According to r2SCAN+rVV10, the reaction BCl2* → BCl* + Cl* (decomposition of an adsorbed fragment; the group's Cl moves to a surface Si atom that is two bonds from its site, and its B atom bonds to a surface Ge atom that is two bonds from its site) at the two atoms of one dimer (Si-BCl2 and Si-Cl) on otherwise clean Si0.5Ge0.5(001)-2×1, strained to the lattice of Si (−2.0%) (2.36 nm² cell) (remark: one random arrangement of the alloy) has a ΔZPE‡ from the initial state of the path of -0.02 eV.
At the HSE06 level, a Si dangling bond (backed by three O) with added O near the interface of SiO2 on Si(001) (z = 3.1 Å into amorphous SiO₂, with z = 0 at interface 1) (remark: one site in one model; the defect moves or rebonds away from this site) shows an integrated spin density in charge state -1 of 0.00 μB, a closest-neighbor bond length of the O atom, to H, charge state -1 of 1.047 Å and an intrinsic atomic orbital charge, O atom, q = -1 of -0.89 e.
According to HSE06 (partly with r2SCAN force constants) + T-matrix and Boltzmann transport, Si incorporated on the N sublattice (Si_N) in alpha-gallium mononitride (defect charge -1, conc. 1E20 cm-3, w/o free-carrier scattering, directional avg.) (remark: the same calculation in r2SCAN missed its lab check on dopants that give free carriers; the defect's scattering is probably a little low; the change in the bonds probably reaches beyond the atoms calculated) has a lattice thermal conductivity at 300 K with defect scattering from force-constant changes only of 133 W m⁻¹ K⁻¹.
At the B3LYP-D4/C-PCM level, the second transition state in the aqueous oxidation of the Si-Si bond of Si(OH)3-SiH3 (a cluster model of silicon) by peracetic acid with HF (3 further explicit waters, etchant at 1 mol/L, its parts already together, multistep oxidation; at this point: Si-O forms, Si-Si breaks, O-O breaks and H transfer) shows a Si-Si bond distance (bond to the leaving group) of 2.423 Å and a magnitude of the imaginary frequency ν‡ of 342 cm⁻¹.